When reduced-density amorphous InGaZnO₄ (ρ = 5.24 g cm⁻³) (melt-quench model no. 8, without defects) is calculated with HSE06 ΔSCF on r²SCAN geometries (remark: such values missed their lab check; a learned potential made the glass), the change in the mean binding-energy difference O 1s less In 3d (relative to crystalline In2O3) is 0.00 eV, the change in the mean binding-energy difference O 1s less Ga 2p (relative to crystalline β-Ga2O3) is -0.26 eV and the change in the mean binding-energy difference O 1s less Zn 2p (relative to crystalline ZnO) is -0.31 eV.